Computed values

r²SCAN predicts that the Cu-Ag-Ga compound Cu2AgGa (space group Pmmn) has a unscreened plasma energy of free electrons of 7.78 eV, a least unscreened plasma energy over polarisations of 6.85 eV, a lowest plasmon of 12.93 eV, a plasmonic quality −ε1/ε2 at 633 nm of 2.3, a sunlight absorbed by an opaque piece of 23 % and a daylight through a 10 nm film of 50 %. r2SCAN+U gives the manganese chromium fluoride MnCr2F8 (space group I-42m) an electron effective mass of 3.60 m_e. r²SCAN predicts that the thallium bismuth fluoride Tl5BiF8 (space group R-3m) has an electron effective mass of 1.20 m_e. HSE predicts that the cerium cadmium manganese oxide CeCd2MnO6 (space group P21/c) has a sizes of the largest moments within atomic spheres (Mn) of 2.67 μB. r2SCAN+U predicts that the sodium manganese indium fluoride NaMnInF6 (space group P42nm) has an electron effective mass of 0.58 m_e. HSE gives the strontium copper silver arsenide Sr2CuAgAs2 (space group P-6m2) a calculated band gap of 0.58 eV. r²SCAN gives Sr2RhSnO6 (space group P21/c) a largest spin moment within a sphere of 0.48 μB and a best other order less best altermagnet of -7.9 meV per magnetic atom. r²SCAN predicts that the Sc-Ir-Au compound Sc4Ir2Au (space group R-3m) has a mean interband ε2 from 800 to 2500 nm of 25. r2SCAN+rVV10 predicts that Tl3CrSb2Se6 (space group C2/m) has a hole mass (at 10° from c) of 0.15 m_e, a hole mass (at 10° from the normal to the bc plane) of 0.71 m_e and a hole mass (along b) of 0.99 m_e. r2SCAN+rVV10 predicts that NpO2(CO3) (space group Imm2) has a formation energy of -2.35 eV/atom. r2SCAN + spin-orbit coupling predicts that CsGaSe2-mC64 (space group C2/c) has a valence spin splitting of 0.00 meV, a valence spin splitting coefficient α of 0.00 eV Å, a conduction spin splitting of 0.00 meV and a conduction spin splitting coefficient α of 0.00 eV Å. r²SCAN predicts that the La-Pt-Ga compound La3Pt6Ga2 (space group Im-3m) has a magnetic moment of 0.08 μB/atom.